Simulation summary

When ordered Sn1.5Si0.5Se3O (space group C222, orthorhombic) is calculated with r²SCAN (remark: doubtful: the cell and its end members may not have kept one structure), the alloy formation enthalpy from the C222 parent compounds Sn3SiO8 and Sn3SiSe8 is 131.0 meV per atom.